formula & space group & theory & spin moment of Ru [μB] \\
\hline
K2NiF4-type SRO214 & - & r2SCANh & 0.98 \\
9R-BaRuO3 & R-3m & HSE06+D3 & 1.18 \\